First-principles data

[PET-OMat-S (machine-learned potential)] PtCu2Al [I-4m2], substitutional Ge impurity at the Al site, 1 in 8: ΔE_sub = 1.2 eV
[hybrid DFT (HSE06)] PtAg3 [I4/mmm], (1 0 0) slab, 8.1 Å film: DOS near EF (about ±0.2 eV) = 0.236 states/eV per atom
[WC] Mn3Si [Fm-3m] (remark: doubtful): calculated E_gap = 0.0 eV [measured: band gap = 0 eV (metallic, no gap)]
[DFT (r2SCAN)] stannite Cu2ZnGeSe4 [I-42m], substitutional Ga impurity at the Ge site, 1 in 4: lattice parameter a = 5.567 angstrom, c-axis lattice parameter = 11.22 angstrom, average nearest-neighbor distance at the 4-coordinate dopant site = 2.419 angstrom, volume change per atom = -0.169 %
[WC] CaLa4N4 [I4/m]: DOS near EF (about ±0.2 eV) = 0.575 states/eV per atom
[DFT (r2SCAN)] BeHgZnTe3 [Imm2], (010) surface, 4.3 Å film: calculated direct gap Eg,dir = 1.842 eV
[GLLB-SC] lithium niobite (LiNbO2): calculated largest energy gap near the Fermi level = 2.477 eV, calculated electronic gap between occupied and empty levels = 2.380 eV
[HISS] Cd2Zn3S5 [Cm]: calculated largest energy gap near the Fermi level = 3.172 eV, calculated electronic gap between occupied and empty levels = 3.172 eV